Simulation summary

[vdW-DF-C09] Ba1 In1 Sn1 Zn2, slab cut parallel to the (100) plane, ca. 9 Å thick, in the ordered crystal's own setting, outermost In sites occupied by Ga: density of electronic states g(E) within roughly 0.2 eV on either side of the Fermi level = 0.364 states/eV per atom
[HSE06] VPd5 (space group Cmmm), (100) surface, 7.7 Å film: density of electronic states g(E) within roughly 0.2 eV on either side of the Fermi level = 0.449 states/eV per atom, electron spin polarization in an energy window around EF = 47.13 %, maximum site-projected spin moment = 2.043 μB